Simulation summary

## SrMgCu10 (space group Pmmm), neutral Cu vacancy defect (site 5 of 5), 24-atom cell, chemical potentials of the pure elements
HSE06 results
remark: doubtful: it includes the strain energy of another functional's geometry
formation energy E_f: 0.90 eV

## Sc4SeS2 (space group R-3m), neutral Sc vacancy defect (3-fold site), 28-atom cell, chemical potentials of the pure elements
HSE06 results
remark: doubtful: it includes the strain energy of another functional's geometry
formation energy E_f: 2.19 eV

## TiMo6Al (space group C2/m), neutral C interstitial, 24-atom cell, from the pure elements
AM05 results
remark: doubtful: it includes the strain energy of another functional's geometry
formation energy E_f: 0.25 eV

## TiCo8 (space group I4/mmm), neutral Co vacancy defect (next to 10 Co and 2 Ti), Ti-rich limit, 27-atom supercell
MACE-MPA-0 (machine-learned potential) results
formation energy E_f: 1.52 eV

## ZrSnS3Te (space group P3m1), neutral Li interstitial defect, 24-atom cell, chemical potentials of the pure elements
MACE-MPA-0 (machine-learned potential) results
remark: doubtful: it includes the strain energy of another functional's geometry
formation energy E_f: -1.50 eV

## Mg3In2SnO8 (space group Cm), neutral O vacancy (site 6 of 8), 28-atom cell, from the pure elements
HSE06 results
remark: doubtful: it includes the strain energy of another functional's geometry
formation energy E_f: 3.88 eV

## Ta2MoSi2C5 (space group P3m1), neutral Ta-on-Mo antisite, 40-atom cell, chemical potentials of the pure elements
WC results
remark: doubtful: it includes the strain energy of another functional's geometry
formation energy E_f: -0.95 eV

## LaFe4Cu3O12 (space group Im-3), neutral Cu-on-Fe antisite, 40-atom cell, from the pure elements
r2SCAN results
remark: doubtful: the cells may differ in a second way, such as a distortion that only some of them made, so their differences needn't come from the stated change
formation energy E_f: 2.34 eV

## IrIn3 (space group Cmcm), neutral In vacancy (12-fold site), 24-atom cell, In-rich
r²SCAN+SOC results
formation energy E_f: 1.25 eV

## Pb2CdSe2Te (space group P-3m1), neutral Te-on-Pb antisite, 24-atom cell, chemical potentials of the pure elements
PBEsol results
formation energy E_f: 1.45 eV

## PdNi2Ge4 (space group R-3m), neutral Ge vacancy defect (6-fold site), 28-atom cell, chemical potentials of the pure elements
HSE06 results
remark: doubtful: it includes the strain energy of another functional's geometry
formation energy E_f: 1.89 eV

## MgS (space group Pmmn), neutral native S interstitial, S-rich limit, 72-atom supercell
r²SCAN+D4 results
formation energy E_f: 0.42 eV